HfSiO4 [I41/amd], Co substitutional on Hf, charge -3, spin 1, about C2v symmetry, nucleus: Co with 6 O at 2.15 to 2.28 Å, part of the defect and with the most spin / HSE06 hybrid DFT (remark: transition-metal guests' couplings missed their lab check; the orbital term is left out, and may be large) / ⁵⁹Co principal hyperfine coupling constant (smallest in magnitude): -164 MHz / intermediate-magnitude principal value of the ⁵⁹Co hyperfine tensor: -200 MHz / ⁵⁹Co principal hyperfine coupling constant of largest magnitude: -230 MHz / core spin-polarization correction to the ⁵⁹Co isotropic hyperfine parameter a_iso: -244 MHz
3C-SiC, Co substitutional on Si, 3C polytype, charge -1, spin 2, about D2d symmetry, nucleus: Co with 4 C at 1.99 Å, part of the defect and with the most spin / HSE06 hybrid DFT (remark: transition-metal guests' couplings missed their lab check; the orbital term is left out, and may be large) / ⁵⁹Co principal hyperfine coupling constant (smallest in magnitude): -10.0 MHz / intermediate-magnitude principal value of the ⁵⁹Co hyperfine tensor: -133 MHz / ⁵⁹Co principal hyperfine coupling constant of largest magnitude: -133 MHz / core spin-polarization correction to the ⁵⁹Co isotropic hyperfine parameter a_iso: -165 MHz